Calculated properties

PBE predicts that Rb₄Br₃F [Pm-3m] (remark: doubtful: the cell and its end members may not have kept one structure) has an energy of mixing ΔE_mix (reference states: RbF and RbBr, both in space group Fm-3m) of 83.82 meV/atom. PET-OMAD-S (machine-learned potential) gives Rb₂BrF [P4/mmm] (remark: doubtful: the cell and its end members may not have kept one structure) an energy of mixing ΔE_mix (reference states: RbF and RbBr, both in space group Fm-3m) of 148.7 meV/atom.